Calculated properties

[r2SCAN] H₃La₂O₉Sb₃ (Pnma, No. 62): formation energy = -1.73 eV per atom
[r2SCAN] intermetallic Ca₃La₂Pb₃ (P6₃/mcm, No. 193): computed E_g = 0.00 eV
[r²SCAN+rVV10] TlBa3OTe (Cmcm), no spin: density = 6.04 g/cm^3, E_coh = 4.15 eV per atom, DOS(E_F) = 0.66 per eV per atom
[r2SCAN] intermetallic Np₃Ni₈Zn (R3m, No. 160): magnetic moment = 0.02 μB/atom